Simulation summary

## magnesium cluster (n = 2) on a monolayer MoTe<sub>2</sub> support, lowest form found, unreacted with the surface
r²SCAN+rVV10 results
remark: this method missed its lab check
binding energy per atom against isolated adatoms (positive if bound): 0.19 eV
energy to detach one atom as an isolated adatom: 0.39 eV
energy per atom relative to the bulk metal: 1.28 eV
binding energy per atom against free atoms (positive if bound): 0.54 eV

## Sb 6-atom cluster supported on TiN(111) with a complete O layer occupying the next layer of N sites, lowest form found, unreacted with the surface
RPBE results
remark: the same calculation in r2SCAN+rVV10 missed its lab check; a cluster changed between flat and heaped in this method; an idealized termination; the flat form isn't level
binding energy per atom against isolated adatoms (positive if bound): 1.75 eV
energy to detach one atom as an isolated adatom: 1.31 eV
binding energy per atom against free atoms (positive if bound): 1.98 eV
energy to split into adsorbed clusters of 4 and 2 atoms: 0.86 eV
energy to split into adsorbed clusters of 3 and 3 atoms: 1.04 eV

## cluster of 3 Sn atoms on adsorbate-free Ge(100) in the p(2×2) buckled-dimer reconstruction, lowest form found, unreacted with the surface
GGA-PBEsol results
remark: the same calculation in r2SCAN+rVV10 missed its lab check; the flat form isn't level
binding energy per atom against isolated adatoms (positive if bound): 0.38 eV
energy to detach one atom as an isolated adatom: 0.42 eV

## supported Ir_6 cluster on surface-fluorinated α-Al<sub>2</sub>O<sub>3</sub>(0001) carrying 15.3 bridge-bonded F atoms/nm², lowest form found, unreacted with the surface
GGA-PBEsol results
remark: the same calculation in r2SCAN+rVV10 missed its lab check
binding energy per atom against isolated adatoms (positive if bound): 4.70 eV
energy to detach one atom as an isolated adatom: 6.41 eV
energy per atom relative to the bulk metal: 3.62 eV
binding energy per atom against free atoms (positive if bound): 4.75 eV
energy to split into adsorbed clusters of 4 and 2 atoms: 6.43 eV
energy to split into adsorbed clusters of 3 and 3 atoms: 7.92 eV

## 6-atom Sb cluster on hydroxylated monoclinic HfO<sub>2</sub>(-111), with 2.3 terminal OH and 2.3 bridging OH per nm², lowest form found, unreacted with the surface
r²SCAN+rVV10 results
remark: this method missed its lab check
binding energy per atom against isolated adatoms (positive if bound): 1.54 eV
energy to detach one atom as an isolated adatom: 1.97 eV
binding energy per atom against free atoms (positive if bound): 2.43 eV
energy to split into adsorbed clusters of 4 and 2 atoms: 0.76 eV
energy to split into adsorbed clusters of 3 and 3 atoms: 1.47 eV

## 6-atom Ta cluster on the bare RuAl(110) surface, lowest form found, unreacted with the surface
RPBE results
remark: the same calculation in r2SCAN+rVV10 missed its lab check
binding energy per atom against isolated adatoms (positive if bound): 0.02 eV
energy to detach one atom as an isolated adatom: 0.13 eV
energy per atom relative to the bulk metal: 0.73 eV
binding energy per atom against free atoms (positive if bound): 6.74 eV
energy to split into adsorbed clusters of 4 and 2 atoms: 0.90 eV
energy to split into adsorbed clusters of 3 and 3 atoms: 0.75 eV

## rhenium cluster (n = 5) on a monolayer MoSe<sub>2</sub> support, lowest form found, unreacted with the surface
r²SCAN+rVV10 results
remark: this method missed its lab check; rests on an intact structure that is metastable against reacting with the surface
binding energy per atom against isolated adatoms (positive if bound): 2.97 eV
energy to detach one atom as an isolated adatom: 4.19 eV
energy to split into adsorbed clusters of 3 and 2 atoms: 5.17 eV

## rhenium cluster (n = 6) on a monolayer MoS<sub>2</sub> support, lowest form found, unreacted with the surface
rev-vdW-DF2 results
remark: the same calculation in r2SCAN+rVV10 missed its lab check; the intact adatom is only metastable
binding energy per atom against isolated adatoms (positive if bound): 3.23 eV
energy to detach one atom as an isolated adatom: 4.23 eV

## 6-atom Re cluster on the bare MgO(100) surface, lowest form found, unreacted with the surface
HSE06+D3(BJ)//r²SCAN+rVV10 results
remark: the same calculation in r2SCAN+rVV10 missed its lab check
binding energy per atom against isolated adatoms (positive if bound): 3.27 eV
binding energy per atom against free atoms (positive if bound): 4.32 eV
energy to split into adsorbed clusters of 4 and 2 atoms: 6.39 eV

## a 4-atom Mn cluster on β-Si3N4(10-10) with 4.5 NH2 and 4.5 NH per nm², lowest form found, unreacted with the surface
HSE06+D3(BJ)//r²SCAN+rVV10 results
remark: the same calculation in r2SCAN+rVV10 missed its lab check; may include a change of the surface itself; its magnetic state differs between methods
binding energy per atom against isolated adatoms (positive if bound): 0.64 eV
binding energy per atom against free atoms (positive if bound): 1.26 eV
energy to split into adsorbed clusters of 2 and 2 atoms: 1.62 eV

## Pd_n cluster (n = 6) adsorbed on a 1T-phase HfS<sub>2</sub> monolayer, lowest form found, unreacted with the surface
rev-vdW-DF2 results
remark: the same calculation in r2SCAN+rVV10 missed its lab check; a larger cell may hold a lower, longer shape
binding energy per atom against isolated adatoms (positive if bound): -0.28 eV
energy to detach one atom as an isolated adatom: -0.51 eV
energy per atom relative to the bulk metal: 0.90 eV
binding energy per atom against free atoms (positive if bound): 3.12 eV
energy to split into adsorbed clusters of 3 and 3 atoms: -0.51 eV

## Pd_2 cluster on the bare TiSi<sub>2</sub>(001) surface of the C54 phase, lowest form found, including any reaction with the surface
GGA-PBEsol results
remark: the same calculation in r2SCAN+rVV10 missed its lab check; may include a change of the surface itself; it reacts with the surface, and a lower structure may well be missing; the thin slab distorts; the surface is metastable, as it has a lower form
binding energy per atom against isolated adatoms (positive if bound): -0.27 eV
energy per atom relative to the bulk metal: -0.73 eV
binding energy per atom against free atoms (positive if bound): 5.17 eV

## a 5-atom Rh cluster on α-cristobalite SiO2(101) with 4.9 NH2 per nm², lowest form found, unreacted with the surface
GGA-PBEsol results
remark: the same calculation in r2SCAN+rVV10 missed its lab check; the surface is metastable, as it has a lower form
binding energy per atom against isolated adatoms (positive if bound): 1.03 eV
energy per atom relative to the bulk metal: 2.66 eV
binding energy per atom against free atoms (positive if bound): 4.01 eV

## a 5-atom Co cluster on bare AlN(10-10), lowest form found, unreacted with the surface
rev-vdW-DF2 results
remark: the same calculation in r2SCAN+rVV10 missed its lab check
binding energy per atom against isolated adatoms (positive if bound): 0.99 eV
energy to detach one atom as an isolated adatom: 1.88 eV
energy per atom relative to the bulk metal: 1.37 eV
binding energy per atom against free atoms (positive if bound): 3.80 eV
energy to split into adsorbed clusters of 3 and 2 atoms: 1.56 eV

## Au_n cluster (n = 2) adsorbed on a 1T-phase PtSe<sub>2</sub> monolayer, lowest form found, unreacted with the surface
GGA-PBEsol results
remark: the same calculation in r2SCAN+rVV10 missed its lab check
binding energy per atom against isolated adatoms (positive if bound): 0.40 eV
energy to detach one atom as an isolated adatom: 0.80 eV
energy per atom relative to the bulk metal: 1.64 eV
binding energy per atom against free atoms (positive if bound): 2.10 eV

## cluster of 2 rhenium atoms on the tungsten (110) surface with half a monolayer of oxygen ordered (2×1) in threefold hollow sites, lowest form found, including any reaction with the surface
RPBE results
remark: the same calculation in r2SCAN+rVV10 missed its lab check; it reacts with the surface, and a lower structure may well be missing
binding energy per atom against isolated adatoms (positive if bound): 1.32 eV
energy per atom relative to the bulk metal: 1.72 eV
binding energy per atom against free atoms (positive if bound): 5.32 eV